Formula & System & Theory & Remark & Core-level V 2p binding-energy shift relative to vanadium (V, not a vacancy) on Si's site at charge +1 [eV] & Final-state relaxation contribution to the V 2p CLS, referenced to V (vanadium, not a vacancy) on a Si site in charge state +1 [eV] \\
\hline
4H-CSi & defect pair of a carbon-on-silicon antisite and a vanadium-on-silicon substitution, 4H polytype, charge +1, on the Si site with 4 C at 1.88 to 1.89 Å and the Si site with 4 C at 1.89 to 1.90 Å, atom: V with 4 C at 1.91 to 1.97 Å, part of the defect & r²SCAN ΔSCF & such values missed their lab check, which had only other elements; less sure, as charge may have moved towards the hole & -0.07 & -0.02 \\